Calculated properties

We ran rev-vdW-DF2//r2SCAN+rVV10 on the reaction [CHO2]* + HfCl4 → Cl* + [CHO2]HfCl3 at a full inhibitor layer of HCOOH (bound by HCOOH + OH* → CHO2* + H2O; 4.1 per nm²) on amorphous SiO2 with 4.1×10¹⁴ OH/cm² (1.45 nm² periodic slab model) (remark: not checked against measurements; from a constrained structure, not a true saddle; one patch of a glass that a learned potential made; the slab has a lower form) and found that its apparent activation energy relative to the separated reactants is 0.29 eV and its activation energy from the adsorbed state is 1.30 eV.